## Pd4BaSb3(041) surface (Cmcm, No. 63)
r²SCAN results
electron work function: 4.0 eV

## Ta2Ti4C5(131) surface (C2/m, No. 12)
r²SCAN results
electron work function: 3.9 eV

## Zn4SrGe(11-20) surface (P-6m2, No. 187)
r²SCAN results
electron work function: 3.8 eV

## Ga6WTa9C2(11-22) surface (P312, No. 149)
r²SCAN results
electron work function: 4.4 eV

## Zr4CN3 (P-3m1), (10-10) surface
r²SCAN results
electron work function: 3.0 eV

## Au5Sc6(015) surface (Immm, No. 71)
r²SCAN results
electron work function: 3.1 eV

## Mn3Fe (Pmmm), (102) surface
r²SCAN results
electron work function: 4.3 eV

## Al4AuSr(110) surface (Cmcm, No. 63)
r²SCAN results
electron work function: 3.4 eV

## TcMo(10-12) surface (P-3m1, No. 164)
r2SCAN+rVV10 results
electron work function: 4.8 eV

## BiPd(10-12) surface (P63/mmc, No. 194)
r²SCAN results
electron work function: 4.5 eV

## cubic NbSrO3(110) surface
r²SCAN results
electron work function: 2.9 eV

## LaInBi2 (P21/m), (11-2) surface
r²SCAN results
electron work function: 3.9 eV